Computed values

compound & space group & system & functional & maximum host-atom displacement [angstrom] \\
\hline
Si3C2Ge & P-4m2, no. 115 & C_i⁰, 48-atom supercell & DFT-r2SCAN & 0.593 \\
TiNbC & R3m, no. 160 & Ti_i⁰, 24-atom supercell & DFT-r2SCAN & 0.515 \\
Mg3ZnGa4 & P-1, no. 2 & O_i⁰, 32-atom supercell & DFT-r2SCAN & 0.511 \\
Rb2KTlI4 & P2/m & neutral Tl interstitial, 32-atom cell & DFT-HSE06 & 1.576 \\
In5Al2PAs6 & Imm2, no. 44 & H_i⁰, 28-atom supercell & DFT-r2SCAN & 0.482 \\
PtAgBi2O6 & R3, no. 146 & H_i⁰, 30-atom supercell & DFT-PBEsol & 0.482 \\
Mn2CrGeS6 & R3, no. 146 & Ge_i⁰, 30-atom supercell & DFT-PBEsol & 0.499 \\
YMn2Al2C & P4/mmm & neutral Mn vacancy, 24-atom cell & DFT-r2SCAN & 0.436 \\